Simulation summary

Q: What does r2SCAN with the RPA's correction give for a neutral Pd vacancy defect in CsCl-type BePd?
A: The palladium vacancy energy E_vac with the random-phase approximation (RPA) correction is 2.21 eV.

Q: What does r2SCAN+U give for W₂Al₂Cu₃O₁₂(111) in Pn3̄, no. 201?
A: The surface energy is 1.58 J m⁻².

Q: What does r2SCAN meta-GGA give for Re₇CN₂ in P3m1, no. 156?
A: The E_surf for the lowest-energy termination of the most easily formed face in the C-rich limit is 3.59 J m⁻².

Task: estimate the HSE06 hybrid DFT result for ScCrTa2O8 in Imm2.
Answer: volume 11.3 A^3/atom

Task: estimate the r2SCAN meta-GGA result for K2BeSiS4 in P2/c.
Answer: E_f -1.27 eV/atom

Q: What does r2SCAN meta-GGA give for Li4TaN3 in Ibca?
A: The shear modulus is 66 GPa and the Young modulus is 160 GPa.

Task: estimate the r2SCAN meta-GGA result for Sn₂Co₆B in Fm3̄m, no. 225.
Answer: maximum local magnetic moment 1.03 μB, μ_0M_s 0.00 T, magnitude of the spin polarization at the Fermi level 0.00 % and E(lowest non-FM order) − E(FM) -12 meV per magnetic atom

Q: What does r2SCAN meta-GGA give for NiCoNbTiSi₂ in Pmn2₁, no. 31?
A: The shear modulus is 126 GPa and the Young modulus is 315 GPa.

Task: estimate the r2SCAN meta-GGA result for Ru₂Ti₆C₅ in R3̄m, no. 166.
Answer: shear modulus 133 GPa and Young modulus 337 GPa

Q: What does r2SCAN meta-GGA give for ordered ZnSn₀.₅Si₀.₅As₂ in I4̄, no. 82?
A: The E_f is -0.26 eV/atom.

Q: What does HSE06+D3 give for In₂BaSiSe₂S₄ in P3₁, no. 144?
A: The theoretical band-gap energy is 3.01 eV.

Q: What does r2SCAN meta-GGA give for TiGeSi(113) in Fdd2, no. 43 (remark: on the second side of (113), next to Si and Ti)?
A: The r2SCAN dissociative adsorption energy of H₂ (adjacent fragments) is -0.31 eV.